Task: estimate the PBE+D3(BJ) result for PtHfSe4 (space group P2/m) (-3.6% equibiaxial strain in (100), other strain components zero).
Answer: energy relative to the unstrained cell 25.40 meV/atom and mean in-plane stress, positive in tension -5.273 GPa

Task: estimate the GFN1-xTB (tight binding) result for β-CuCl (uniaxially strained by -1% along [1-100]).
Answer: energy relative to the unstrained cell 0.234 meV/atom and uniaxial stress, positive in tension -0.356 GPa

Task: estimate the PBEsol result for GeSiO4 (space group C2) (+0.8% (001) biaxial strain).
Answer: energy relative to the unstrained cell 0.227 meV/atom and mean in-plane stress, positive in tension 0.520 GPa

Q: What does SevenNet-0 (machine-learned potential) give for InPS4 (space group I-4) (-2% (001) biaxial strain)?
A: The energy relative to the unstrained cell is 0.579 meV/atom and the mean in-plane stress, positive in tension is -0.154 GPa.

Q: What does rigid-ion Morse (force field) give for cubic ZrBaO3 (space group Pm-3m) (-1% (111) biaxial strain)?
A: The energy relative to the unstrained cell is 2.894 meV/atom and the mean in-plane stress, positive in tension is -3.170 GPa.

Task: estimate the EAM (force field) result for Cu3NiPt2 (space group P-3m1) (-1% (0001) biaxial strain).
Answer: energy relative to the unstrained cell 2.154 meV/atom and mean in-plane stress, positive in tension -2.846 GPa

Task: estimate the Stillinger-Weber (force field) result for Hg3Cd3SeTe5 (space group Cm) (uniaxially strained by +2% along [100]).
Answer: energy relative to the unstrained cell 1.968 meV/atom and uniaxial stress, positive in tension 0.966 GPa

Task: estimate the Stillinger-Weber (force field) result for Cd2SeTe (space group P3m1) (-1.5% equibiaxial strain in (11-20), other strain components zero).
Answer: energy relative to the unstrained cell 4.916 meV/atom and mean in-plane stress, positive in tension -1.749 GPa

Task: estimate the PBE result for ZnBeSeTe (space group P3m1) (+1.5% (0001) biaxial strain).
Answer: energy relative to the unstrained cell 3.839 meV/atom and mean in-plane stress, positive in tension 1.793 GPa

Task: estimate the MACE-MPA-0 (machine-learned potential) result for Sn4Pt (space group Ccce) (+1.5% (001) biaxial strain).
Answer: energy relative to the unstrained cell 3.432 meV/atom and mean in-plane stress, positive in tension 1.438 GPa

Task: estimate the SevenNet-l3i5 (machine-learned potential) result for Ag5CuSn2 (space group Pmm2) (-1.5% uniaxial strain along [100]).
Answer: energy relative to the unstrained cell 0.547 meV/atom and uniaxial stress, positive in tension -0.644 GPa

Q: What does PET-OMAD-S+D3(BJ) (machine-learned potential) give for In3NAs2 (space group Imm2) (+2% (001) biaxial strain)?
A: The energy relative to the unstrained cell is 4.435 meV/atom and the mean in-plane stress, positive in tension is 1.528 GPa.

Q: What does GFN1-xTB (tight binding) give for Ge3Si (space group P-4m2) (uniaxially strained by +1.5% along [100])?
A: The energy relative to the unstrained cell is 1.578 meV/atom and the uniaxial stress, positive in tension is 1.392 GPa.

Q: What does PET-OMat-S (machine-learned potential) give for In3AlO6 (space group R3) (+0.8% (0001) biaxial strain)?
A: The energy relative to the unstrained cell is 1.614 meV/atom and the mean in-plane stress, positive in tension is 2.702 GPa.

Task: estimate the PBE result for MgZnO2 (space group R-3m) (-1.5% biaxial strain in the (0001) plane).
Answer: energy relative to the unstrained cell 5.217 meV/atom and mean in-plane stress, positive in tension -5.422 GPa

Task: estimate the PBEsol result for Ga3AlO6 (space group R3) (+1.5% uniaxial strain along [0001]).
Answer: energy relative to the unstrained cell 1.928 meV/atom and uniaxial stress, positive in tension 4.639 GPa

Task: estimate the PBEsol result for WGeSi (space group Cmcm) (+2% (010) biaxial strain).
Answer: energy relative to the unstrained cell 16.32 meV/atom and mean in-plane stress, positive in tension 8.967 GPa

Task: estimate the MACE-MPA-0 (machine-learned potential) result for SnSiC2 (space group P-4m2) (+2.4% biaxial strain in the (001) plane, other dimensions held).
Answer: energy relative to the unstrained cell 15.03 meV/atom and mean in-plane stress, positive in tension 7.274 GPa

Q: What does PBE give for Co2SSb2O (space group Pm) (-1.5% (010) biaxial strain)?
A: The energy relative to the unstrained cell is 4.704 meV/atom and the mean in-plane stress, positive in tension is -3.156 GPa.

Q: What does PET-OMat-S (machine-learned potential) give for HfCrCuSe4 (space group P2/m) (uniaxially strained by +1% along [001])?
A: The energy relative to the unstrained cell is 0.334 meV/atom and the uniaxial stress, positive in tension is 0.549 GPa.

Task: estimate the MACE-MPA-0 (machine-learned potential) result for WZrLi2O6 (space group R3) (-0.5% (0001) biaxial strain).
Answer: energy relative to the unstrained cell 0.384 meV/atom and mean in-plane stress, positive in tension -1.075 GPa

Task: estimate the MEAM (force field) result for Ni6CoMn (space group P4/mmm) (uniaxially strained by -2% along [001]).
Answer: energy relative to the unstrained cell 1.970 meV/atom and uniaxial stress, positive in tension -2.789 GPa

Q: What does MACE-MPA-0 (machine-learned potential) give for NaLiTi2O4 (space group C2/m) (+1% biaxial strain in the (001) plane)?
A: The energy relative to the unstrained cell is 1.652 meV/atom and the mean in-plane stress, positive in tension is 2.545 GPa.

Q: What does PET-MAD-S 1.6 (machine-learned potential) give for AuPtBa2As2 (space group P-6m2) (-1.5% (11-20) biaxial strain)?
A: The energy relative to the unstrained cell is 3.817 meV/atom and the mean in-plane stress, positive in tension is -1.592 GPa.

Q: What does PET-OMat-S (machine-learned potential) give for MoWN2 (space group P-3m1) (uniaxially strained by -1.5% along [0001])?
A: The energy relative to the unstrained cell is 4.070 meV/atom and the uniaxial stress, positive in tension is -8.942 GPa.

Q: What does PBEsol give for NbTaK2O6 (space group P4/mmm) (+2% equibiaxial strain in (001), other strain components zero)?
A: The energy relative to the unstrained cell is 14.38 meV/atom and the mean in-plane stress, positive in tension is 9.035 GPa.

Q: What does PET-MAD-S 1.6 (machine-learned potential) give for GaSb (space group I-4m2) (-2.25% strain along [110], no Poisson relaxation)?
A: The energy relative to the unstrained cell is 4.694 meV/atom and the uniaxial stress, positive in tension is -2.893 GPa.

Q: What does PBEsol give for hausmannite (Mn3O4) (+2% equibiaxial strain in (100), other strain components zero) (remark: not the ground state; doubtful)?
A: The energy relative to the unstrained cell is 7.609 meV/atom.

Task: estimate the PET-OMat-S (machine-learned potential) result for TiW2HfO8 (space group Pm) (uniaxially strained by -2% along [010]) (remark: doubtful: it relaxed to a cell whose proportions differ from the given one's by over 8%).
Answer: energy relative to the unstrained cell 4.044 meV/atom and uniaxial stress, positive in tension -5.290 GPa

Task: estimate the r2SCAN+rVV10 result for SnPbO2 (space group P4mm) (+3.6% equibiaxial strain in (001), other strain components zero).
Answer: energy relative to the unstrained cell 24.78 meV/atom and mean in-plane stress, positive in tension 5.738 GPa

Q: What does PET-OMat-S (machine-learned potential) give for ReO3-type WO3 (+3% equibiaxial strain in (001), other strain components zero)?
A: The energy relative to the unstrained cell is 46.02 meV/atom and the mean in-plane stress, positive in tension is 15.67 GPa.

Q: What does rev-vdW-DF2 give for W3MoSe7Te (space group P3m1) (+3% uniaxial strain along [1-100])?
A: The energy relative to the unstrained cell is 9.084 meV/atom and the uniaxial stress, positive in tension is 4.667 GPa.